Calculated properties

r2SCAN+rVV10 with HSE06 band edges run on cadmium zinc telluride (Cd3ZnTe4) (No. 215), Te on the Zn site finished: unpaired electron count at charge +2 = 0.00, unpaired electron count at charge +1 = 1, unpaired electron count at charge 0 = 0.00, unpaired electron count at charge -1 = 1, unpaired electron count at charge -2 = 0.00